Computed values

Pb2Br2ICl (Pm)
functional: rVV10
remark: doubtful: the cell and its end members may not have kept one structure
energy relative to the composition-weighted average of PbBrI and PbBrCl in their P21/m forms: 20.63 meV atom⁻¹